With r²SCAN, we obtain for ScZr2AuN [P4/mmm] a ΔEf of -1.17 eV atom⁻¹. With HSE06, we obtain for C5H4N2O4Zn [P2_1/c, no. 14] a calculated direct gap Eg^dir of 4.22 eV and a bandgap calculated with spin–orbit coupling (SOC) of 4.22 eV. With r2SCAN+rVV10, we obtain for MgHg4Se5 [I-4m2] a Bader partial charge averaged over Mg sites of 1.65 e, a Bader partial charge averaged over Hg sites of 0.43 e and a Bader partial charge averaged over Se sites of -0.67 e. Calculations on C16H14CuO6 [P2_1/c, no. 14] with HSE06 yield a calculated Eg of 3.52 eV.